Simulation summary

- 4H-GeC, started as P63mc: rSCAN volume 11.9 Å³ per atom
- NaNbN$_{2}$ (No. 166), +1% biaxial strain in the (0001) plane: PBEsol mean electron mass 0.64 electron masses